Simulation summary

| Crystal | Space group | System | Functional | Mean atomic volume [Å^3/atom] |
|---|---|---|---|---|
| TiMo₃V₂N₆ | P3m1 | - | PBEsol | 9.3 |
| Zn₂Si₂P₃Bi | C2 | - | PBEsol | 21.0 |
| Sn3Pb5O8 | Cm | - | HSE06 | 20.0 |
| Zr₃Co₄Si₄ | Immm | biaxial ε∥ = -0.8%, (001) plane | PET-MAD-S 1.6 (machine-learned potential) | 13.8 |
| MgLa3O | Pmmm | - | MS0 | 27.1 |
| Ti₂V₂C₃ | C2/m | biaxial ε∥ = -1.5%, (001) plane | PBEsol | 10.3 |
| Sr₂SiO₄ | I4/mmm | - | PBEsol | 11.9 |
| Ca₂Si₃O₈ | C2/m | biaxial ε∥ = -1%, (001) plane | r2SCAN | 10.3 |
| ThCr2Si2-type BaRu₂As₂ | I4/mmm | - | PBEsol | 20.7 |
| Zr₂BiAs | R3̄m | - | r2SCAN | 23.3 |
| In₂Al₂PSb₃ | P4̄m2 | - | PET-OMat-S (machine-learned potential) | 30.7 |
| LiAl₂B₆ | P6/mmm | - | r2SCAN | 8.3 |